HfZr2MoC4(11-20) surface (No. 160), 4.8 Å thin film by DFT (r2SCAN) -> E_surf 3.3 J/m²
NbP2(110) surface (No. 12), 6.0 Å thin film by vdW-DF3-opt2 (remark: doubtful: it includes the strain energy of another functional's geometry) -> E_surf 1.8 J/m²
IrRh2Al8 (No. 1), neutral aluminum vacancy (site 6 of 8), 33-atom supercell by DFT (r2SCAN) -> N(E) within ~0.4 eV of EF 0.315 states/eV per atom
RhPtGe2 (Pmn21) by r²SCAN+rVV10 -> calculated energy band gap 0.0 eV
MnFe3CoPd2Ni (No. 12) by BEEF-vdW (remark: doubtful: it includes the strain energy of another functional's geometry) -> mixing energy relative to Fe4CoPd2Ni and Mn4CoPd2Ni in the I4/mmm structure 42.28 meV/atom
NiAu3As8 (No. 148) by DFT (r2SCAN) -> N(E) within ~0.4 eV of EF 0.400 states/eV per atom
LaPdSb2 (No. 129) by DFT (r2SCAN) -> N(E) within ~0.2 eV of EF 0.619 states/eV per atom
Mg2Co3Ga, (10-10) film, about 8 Å thick (on the ordered crystal's own axes) by hybrid DFT (HSE06) -> calculated energy band gap 0.0 eV